Calculated properties

With PET-MAD (a learned potential), we obtain for oxygen diffusion via Si⁰–Si²⁺–O at the +5.0% strained Si(001)/SiO2 interface (model B, entry 31, d(Si–Si) = 2.34 Å, ∠Si–O–Si = 143°) a reaction energy ΔE for the diffusion step of 4.98 eV and a migration energy of 5.21 eV.